Calculated properties

Q: What does hybrid DFT (HSE06) give for cadmium replacing iron (Cd_Fe) in Rb₃FeO₃ (C2/m) (site fraction 1/4)?
A: The a is 7.487 Å, the lattice parameter b is 11.64 Å, the unit cell dimension c is 6.892 Å, the average distance from the dopant site to its 4 nearest neighbors is 2.215 Å and the atomic volume change ΔΩ/Ω0 is 2.583 %.

Q: What does vdW-DF2 give for BaHCl (P4/nmm)?
A: The GH is 18.08 GPa, the polycrystalline Young's modulus (Hill) is 46.15 GPa, the elastic stiffness constant C11 is 61.68 GPa, the elastic stiffness constant C12 is 19.94 GPa, the elastic stiffness constant C13 is 24.70 GPa and the elastic stiffness constant C33 is 48.63 GPa.

Task: estimate the DFT (r2SCAN) result for Al₂Ge₂O₇ (001) (C2/c) (13.7 Å thick film).
Answer: E_surf 1.46 J m⁻²

Q: What does DFT (r2SCAN) give for Hf₄Bi₂SbAs (P3̄m1)?
A: The D(E) averaged from about 0.4 eV below to about 0.4 eV above EF is 0.320 states/eV per atom.

Task: estimate the hybrid DFT (HSE06) result for LaNiBi (110) (F4̄3m) (7.0 Å thick film).
Answer: electron affinity 3.31 eV

Q: What does DFT (r2SCAN) give for phosphorus replacing nitrogen (P_N) (next to 3 Mg and 3 Mo) in MgZnMo₂N₄ (P3̄m1) (site fraction 1/16)?
A: The substitutional energy is 3.37 eV.

Task: estimate the MS2 result for GaAlSTeSe (P1) (remark: doubtful: it includes the strain energy of another functional's geometry).
Answer: mixing enthalpy with respect to Cc GaAlSSe₂ and Cc GaAlSTe₂ 8.662 meV atom⁻¹

Task: estimate the MVS result for ScZr₈ (I4/mmm).
Answer: D(E) averaged from about 0.2 eV below to about 0.2 eV above EF 1.378 states/eV per atom

Q: What does DFT (PBEsol) give for NbIr₂ (001) (I4₁/amd) (6.0 Å thick film)?
A: The E_surf is 3.24 J m⁻².

Task: estimate the r²SCAN+SOC result for hafnium replacing palladium (Hf_Pd) in PdAl (P2₁3) (site fraction 1/16).
Answer: D(E) averaged from about 0.4 eV below to about 0.4 eV above EF 0.238 states/eV per atom

Task: estimate the DFT (PBEsol) result for the (100) surface of BaZn3Ga (I4mm) (4.5 Å film).
Answer: workfunction 3.15 eV

Q: What does DFT (r2SCAN) give for a neutral native tin interstitial (Snᵢ) in NbSn₂S₆ (R3̄) (36-atom supercell, referenced to the pure elements) (remark: doubtful: it includes the strain energy of another functional's geometry)?
A: The formation energy E_f is -0.14 eV.